ordered GeS₀.₂₅Se₀.₇₅ (space group Pm), +2.4% uniaxial strain along [100] by rVV10 → a 4.616 Å, b lattice parameter 3.852 Å, c lattice constant 11.07 Å, theoretical density 4.719 g cm⁻³, average distance from each atom to its closest neighbor 2.564 Å, shortest center-to-vertex distance in the Se coordination polyhedron 2.610 Å
Ge9Si2C5 (space group Pm) by GGA-PBEsol → a 7.349 Å, b lattice parameter 3.041 Å, c lattice constant 11.83 Å, theoretical density 4.869 g cm⁻³, average distance from each atom to its closest neighbor 1.969 Å, angle β between the conventional lattice vectors a and c 96.78 °
wurtzite InN (space group P63mc), -1.5% biaxial strain in the (0001) plane by GGA-PBEsol → a 3.478 Å, c lattice constant 5.771 Å, theoretical density 7.077 g cm⁻³, average distance from each atom to its closest neighbor 2.138 Å, shortest center-to-vertex distance in the In coordination polyhedron 2.138 Å, maximum first-shell bond length around indium 2.152 Å [experiment: unstrained InN (P63mc): a = 3.544 Å, density 6.81 g/cm³ (298 K)]
Sc₂CdTe₄ (space group I4̄), -1.5% uniaxial strain along [001] by r²SCAN → a 6.443 Å, c lattice constant 12.57 Å, theoretical density 4.534 g cm⁻³, average distance from each atom to its closest neighbor 2.806 Å, shortest center-to-vertex distance in the Cd coordination polyhedron 2.856 Å, maximum first-shell bond length around cadmium 2.856 Å
Sc₅Y₂N₇ (space group R3̄m), -1.5% biaxial strain in the (0001) plane by r²SCAN → a 3.221 Å, c lattice constant 56.43 Å, theoretical density 4.918 g cm⁻³, average distance from each atom to its closest neighbor 2.281 Å, shortest center-to-vertex distance in the N coordination polyhedron 2.266 Å, maximum first-shell bond length around nitrogen 2.365 Å
cubic Fe₃O₄ by GGA-PBEsol → a 8.275 Å, theoretical density 5.427 g cm⁻³, average distance from each atom to its closest neighbor 1.907 Å, shortest center-to-vertex distance in the O coordination polyhedron 1.857 Å, maximum first-shell bond length around oxygen 2.032 Å [experiment: a = 8.391 Å (magnetite, natural mineral from schist), density 5.1 g/cm³ (298 K)]
AuBr, free-standing 2D crystal by GGA-PBE → a 6.031 Å, z_max − z_min of the atomic positions 3.996 Å
MoCrFe₂O₈ (space group C2/m) by PBE+U → a 10.20 Å, b lattice parameter 9.523 Å, c lattice constant 7.022 Å, angle β between the conventional lattice vectors a and c 104.7 °